Calculated properties

GaAlAsP in Cm (under uniaxial strain of +3% in the [100] direction) was studied in HSE06@PBE, where its theoretical energy gap equals 1.99 eV.